Computed values

When Al vacancy in Al3Zr [I4/mmm] (site of multiplicity 4 and symmetry -4m2, D023 structure) is calculated with RPBE + dilute-defect thermodynamics with r2SCAN vibrations (remark: the same calculation in r2SCAN missed its lab check on diffusion in compounds), the log10 of the equilibrium concentration per lattice site at 400 °C (stoichiometric crystal) is -14.2, the log10 of the equilibrium concentration per lattice site at 400 °C (0.2 at.% excess Al) is -16.6 and the log10 of the equilibrium concentration per lattice site at 400 °C (0.2 at.% excess Zr) is -12.3.
When a Si self-interstitial in titanium monosilicide [Pnma, orthorhombic] (most stable open-site configuration found, dumbbells excluded) is calculated with RPBE + dilute-defect thermodynamics with r2SCAN vibrations (remark: not checked against measurements), the log10 of the equilibrium concentration per lattice site at 400 °C (stoichiometric crystal) is -28.0, the log10 of the equilibrium concentration per lattice site at 400 °C (0.2 at.% excess Si) is -18.5 and the log10 of the equilibrium concentration per lattice site at 400 °C (0.2 at.% excess Ti) is -37.7.